First-principles data

formula	space group	system	functional	work function Φ [eV]
SrNiSi	P213	(001) facet, 9.4 Å film	hybrid DFT (HSE06)	3.1
Mg7In2	P-31m	(10-11) facet, 8.1 Å film	DFT (PBEsol)	3.8
TiNb5Mo6	Immm	(001) facet, 6.8 Å film	DFT (PBEsol)	4.7
Y3PtAl3Ge2	P-62m	(10-10) facet, 6.0 Å film	hybrid DFT (HSE06)	3.2